Q: What does DFT (r2SCAN) give for AgSrF4 (space group I4/mcm)?
A: The enthalpy of formation is -2.8 eV atom⁻¹.

Q: What does DFT (PBEsol) give for TaMoVO6 (space group P-421m)?
A: The enthalpy of formation is -2.5 eV atom⁻¹.

Task: estimate the TM result for NiAsO4 (space group I41md) (remark: doubtful: it includes the strain energy of another functional's geometry).
Answer: enthalpy of formation -1.1 eV atom⁻¹

Task: estimate the DFT (PBEsol) result for PbSnPd4 (space group Pmn21).
Answer: enthalpy of formation -0.4 eV atom⁻¹

Q: What does DFT (PBEsol) give for Ta3HfC2As2 (space group P3m1)?
A: The enthalpy of formation is -0.8 eV atom⁻¹.

Task: estimate the hybrid DFT (HSE06) result for TiMo2AlC2 (space group P63/mmc) (remark: doubtful: it includes the strain energy of another functional's geometry).
Answer: enthalpy of formation -0.5 eV atom⁻¹

Q: What does DFT (PBEsol) give for B35 iron germanide?
A: The enthalpy of formation is -0.2 eV atom⁻¹.

Q: What does MACE-MPA-0 (machine-learned potential) give for GaPtV (space group I4mm)?
A: The enthalpy of formation is -0.4 eV atom⁻¹.

Q: What does DFT (r2SCAN) give for an atomically thin sheet of ReOF2 (space group C2/m) (1-layer-thick film) (remark: doubtful: it includes the strain energy of another functional's geometry)?
A: The enthalpy of formation is -2.0 eV atom⁻¹.

Q: What does GAM give for SnCa2S2O2 (space group Pbam) (remark: doubtful: it includes the strain energy of another functional's geometry)?
A: The enthalpy of formation is -1.5 eV atom⁻¹.

Task: estimate the hybrid DFT (HSE06) result for Mn3Zn2Ga2 (space group C2/m) (remark: doubtful: it includes the strain energy of another functional's geometry).
Answer: enthalpy of formation 0.1 eV atom⁻¹

Task: estimate the r²SCAN+rVV10 result for Sn3Ir2 (space group C2/c) (remark: doubtful: it includes the strain energy of another functional's geometry).
Answer: enthalpy of formation -0.2 eV atom⁻¹

Q: What does vdW-DF-cx give for PtNb4Ta5 (space group P4/mmm) (remark: doubtful: it includes the strain energy of another functional's geometry)?
A: The enthalpy of formation is -0.1 eV atom⁻¹.

Task: estimate the vdW-DF3-opt2 result for IrHfSb (space group P-42m).
Answer: enthalpy of formation -0.6 eV atom⁻¹

Task: estimate the SCAN+rVV10 result for PdNiCo3Fe5 (space group Cm) (remark: doubtful: it includes the strain energy of another functional's geometry).
Answer: enthalpy of formation -0.1 eV atom⁻¹

Q: What does r²SCAN-L give for NbNiGe (space group Pnma) (remark: doubtful: it includes the strain energy of another functional's geometry)?
A: The enthalpy of formation is -0.5 eV atom⁻¹.